crystal & case & method & remark & result \\
\hline
adsorption system of GeCl₄ on hydroxylated TiO₂(001) (anatase), 4.7 terminal OH nm^-2 & coverage 0.78 per nm², intact & HSE06-D3//r2SCAN+rVV10 & not checked against measurements; the real surface's reconstruction is left out & adsorption energy (negative if bound) -0.67 eV \\
adsorption structure of CF₂ on bare, non-hydroxylated m-ZrO₂(1̄11) & coverage 0.75 per nm², intact & RPA@PBEsol//r2SCAN+rVV10 & not checked against measurements; partly dissociated, with a bond stretched by over 18%; at best metastable, as a reacted form is lower in r2SCAN+rVV10; a bond of the surface opens & adsorption energy (negative if bound) -1.73 eV \\
Si-terminated hexagonal MoSi₂(101̄1) with adsorbed HF & - & RPBE//rev-vdW-DF2 & the same calculation in rev-vdW-DF2 missed its lab check & adsorption energy E_ads (negative = bound) -0.07 eV \\
HN(CH₃)₂(ads) on Ti₅Si₃(0001) with Si/Ti termination & - & RPBE//rev-vdW-DF2 & the same calculation in rev-vdW-DF2 missed its lab check; the program warned about an electronic state & adsorption energy E_ads (negative = bound) -0.68 eV; E_f [CH₄(g)/NH₃(g)/H₂(g) reference] 1.51 eV \\
NH₃ adsorbed on fluorinated rutile SnO₂(110) with 4.7 terminal and 4.7 bridging F per nm² & coverage 0.78 per nm², intact & HSE06-D3//r2SCAN+rVV10 & not checked against measurements; depends on the slab's thickness & adsorption energy (negative if bound) -1.17 eV \\
octafluorocyclobutane adsorbed on Si(100)-(2×1), with one F on each dimer atom & coverage 0.85 per nm², intact & HSE06-D3//r2SCAN+rVV10 & not checked against measurements & adsorption energy (negative if bound) -0.23 eV \\
1,3-dimethylimidazol-2-ylidene adsorbed on amorphous Si2N2O with 1.7 NH2, 3.4 OH and 3.4 NH per nm² & coverage 0.85 per nm², intact & HSE06-D3//r2SCAN+rVV10 & not checked against measurements; one small patch, and a learned potential made the glass; the surface is metastable, as it has a lower form & adsorption energy (negative if bound) -1.10 eV \\
HCHO adsorbed on Si-terminated NbSi2(10-12) & - & optB88-vdW//rev-vdW-DF2 & the same calculation in rev-vdW-DF2 missed its lab check; the surface itself rearranges & adsorption energy E_ads (negative = bound) -1.98 eV; E_f [CH₄(g)/H₂O(g)/H₂(g) reference] 0.28 eV \\
HfCl₄ adsorbed on Cl-terminated Ge(100)-(2×1) with one Cl per dimer atom & coverage 0.78 per nm², intact & HSE06-D3//r2SCAN+rVV10 & not checked against measurements & adsorption energy (negative if bound) -0.52 eV \\
MoO₂Br₂/Mo(321) & - & optB88-vdW//rev-vdW-DF2 & the same calculation in rev-vdW-DF2 missed its lab check; some starts fell apart, so it may be short-lived & adsorption energy E_ads (negative = bound) -6.38 eV; reaction energy to form it from solid molybdenum and gaseous HBr, H₂O and H₂ -7.35 eV \\
AlMe3 adsorbed on a free monolayer of MoS2 & coverage 0.72 per nm², intact & RPA+rSE@PBEsol//r2SCAN+rVV10 & not checked against measurements; counts from the monomer, though the vapour can be largely dimers & adsorption energy (negative if bound) -0.55 eV \\
SF₆ on OH-terminated 4H-SiC(0001), all top-layer Si dangling bonds capped by OH & coverage 1.02 per nm², intact & ωB97M-V//r2SCAN+rVV10 & not checked against measurements; an idealized termination & adsorption energy (negative if bound) -0.23 eV \\
SiH₄ adsorbed on NH₂/NH₃-terminated AlN(0001), 3 NH₂ and 1 NH₃ per 4 top Al atoms & coverage 1.00 per nm², intact & RPBE-D3//r2SCAN+rVV10 & not checked against measurements; the slab has an unscreened polarization field & adsorption energy (negative if bound) -0.23 eV \\
AlCl3 adsorbed on W(110) & - & r2SCAN+rVV10//rev-vdW-DF2 & the same calculation in rev-vdW-DF2 missed its lab check; some starts fell apart, so it may be short-lived & adsorption energy E_ads (negative = bound) -2.73 eV; formation energy referenced to solid Al and gas-phase HCl and H₂ -5.86 eV \\
PCl₃ on 2×1-reconstructed Si₀.₅Ge₀.₅(100) with both atoms of each dimer capped by one H & coverage 0.82 per nm², intact & rev-vdW-DF2//r2SCAN+rVV10 & not checked against measurements; one random arrangement of the alloy & adsorption energy (negative if bound) -0.32 eV \\
SiCl₄ on an isolated h-BN monolayer (no support) & coverage 0.74 per nm², intact & RPBE-D3//r2SCAN+rVV10 & not checked against measurements & adsorption energy (negative if bound) -0.34 eV \\